Computed values

* Ga3Al2N3P2 (R3m), (11-20) surface, 6.8 Å film: LDA E_vac − E_CBM 4.4 eV
* HfSn₂SiO₈(001) surface (Immm, no. 71), 10.0 Å slab: GGA-PBEsol E_vac − E_CBM 5.4 eV
* ordered W₀.₅Mo₀.₅S₁.₅Se₀.₅ (Pm, no. 6), 2D slab, 1-layer slab: PBE0@PBE (remark: doubtful) E_vac − E_CBM 3.4 eV
* MgCu2Se2 (R-3m), (11-20) surface, 15.7 Å film: PBEsol+D3 E_vac − E_CBM 4.1 eV
* ordered In₀.₈Ga₀.₂P(100) surface (I4̄m2, no. 119), 8.2 Å slab: r2SCAN+D3(BJ) E_vac − E_CBM 3.9 eV
* Na₃BrI₂(110) surface (I4/mmm, no. 139), 9.4 Å slab: HSE06 E_vac − E_CBM 1.9 eV
* ordered PtS₀.₂₅SeTe₀.₇₅ (Pm, no. 6), 2D slab, 1-layer slab: HISS (remark: doubtful) E_vac − E_CBM 4.3 eV
* MgSnAt₄ (C2/m, no. 12), 2D slab, 2L: LDA E_vac − E_CBM 3.8 eV
* In₃NP₂(010) surface (Imm2, no. 44), 11.9 Å slab: r2SCAN+D3(BJ)-ATM E_vac − E_CBM 5.1 eV
* SrZnAsF, thin film exposing the (100) face, thickness ~8 Å, P replacing the outermost As atoms: r²SCAN E_vac − E_CBM 2.2 eV
* AgBr₃(101̄0) surface (R3̄m, no. 166), 12.1 Å slab: GGA-PBEsol E_vac − E_CBM 6.0 eV
* ordered In₀.₂Ga₀.₈As₀.₆Sb₀.₄(112̄0) surface (R3m, no. 160), 8.4 Å slab: HSE06 E_vac − E_CBM 3.7 eV
* Rb₂YScS₄(112̄0) surface (P3̄m1, no. 164), 7.8 Å slab: GGA-PBEsol E_vac − E_CBM 2.3 eV
* SrBe₂PAs(100) surface (I4mm, no. 107), 5.6 Å slab: HSE03 (remark: doubtful: the cells may differ in a second way, such as a distortion that only some of them made, so their differences needn't come from the stated change) E_vac − E_CBM 3.9 eV
* PbPo (Fm-3m), (110) surface, 13.9 Å film: TASK E_vac − E_CBM 3.4 eV
* LiC₂HO₂(010) surface (P1̄, no. 2), 4.7 Å slab: r2SCAN+rVV10 E_vac − E_CBM 3.3 eV
* ordered Ga₀.₇₅Al₀.₂₅P₀.₇₅Sb₀.₂₅(112̄0) surface (R3m, no. 160), 9.9 Å slab: r2SCAN+D4 E_vac − E_CBM 4.3 eV
* BaNCOI(001) surface (Pnma, no. 62), 5.9 Å slab: GGA-PBEsol E_vac − E_CBM 2.1 eV
* WTe₂, 2D slab: r²SCAN E_vac − E_CBM 3.7 eV
* K₂PtH₄(100) surface (P4₂/mnm, no. 136), 11.1 Å slab: LDA E_vac − E_CBM 2.1 eV
* α-LiIO₃(101̄0) surface, 14.0 Å slab: GGA-PBEsol E_vac − E_CBM 2.9 eV
* Sn2SSe3 (Cm), sheet, 2 layers: rVV10 (remark: doubtful) E_vac − E_CBM 5.5 eV
* half-Heusler ZrPdGe(110) surface, 8.6 Å slab: r²SCAN E_vac − E_CBM 3.8 eV
* SnPO₃F (P2₁/c, no. 14), 2D slab, 1-layer slab: HSE06 E_vac − E_CBM 2.3 eV